With rev-vdW-DF2, we obtain for one Ti atom filling a single Si vacancy 3.3 Å beneath the Ni/Si-terminated (010) facet of NiSi (b < a < c setting) a z(Ti) − z(top atoms of clean surface) of -3.18 Å, a Δr(Ti) relative to the lattice site of 0.38 Å, a distance from the titanium atom to its nearest nickel neighbor of 2.40 Å, a distance from the titanium atom to its nearest silicon neighbor of 2.75 Å, a Bader charge on Ti of 1.30 e and a maximal displacement magnitude among host atoms of 0.45 Å. Calculations on Ti substituting for one W atom at a depth of 1.2 Å in Si-terminated tetragonal WSi2(112) with rev-vdW-DF2 yield a z(Ti) − z(top atoms of clean surface) of -1.08 Å, a Δr(Ti) relative to the lattice site of 0.13 Å, a distance from the titanium atom to its nearest silicon neighbor of 2.53 Å, a Bader charge on Ti of 1.09 e and a maximal displacement magnitude among host atoms of 0.21 Å.